orthorhombic ZrP2S6 (space group Fdd2); DFT (PBEsol); volume 27.5 A^3/atom
monoclinic TiSiO4 (space group C2); DFT (PBE) (remark: doubtful); hole effective mass mh* harmonically averaged over directions 1.652 mₑ
HfGe2SiO8 (space group Pmmm); DFT (PBEsol) (remark: without LO-TO splitting); top zone-centre optical mode 905 1/cm
TaGe (space group F-43m); vdW-DF-cx; calculated VBM–CBM gap 0.00 eV